Computed values

Within r²SCAN, NbV₂W₇ [P2/m, No. 10] is found to have a B_0 of 279 GPa.
Within r²SCAN, Ta₃Re₂CoSi₂B [P6̄2m, No. 189] is found to have a B_0 of 267 GPa.